Calculated properties

Calculations on Ag3 As1 [P6₃/mmc, #194] with PET-OMAD-S (machine-learned potential) yield a volume of 18.2 Å^3/atom.
With MACE-MPA-0 (machine-learned potential), we obtain for C3 Hf3 P1 Zr1 [Pmmm, #47] a bulk modulus of 203 GPa.
Calculations on Ba3 Hf1 O9 Sn2 [Cmmm, #65] with DFT (PBEsol) yield a calculated energy gap of 2.20 eV.
Calculations on NaSr4Fe10As10 [I4/m] with DFT (PBE) yield a ΔE_f of -0.48 eV per atom.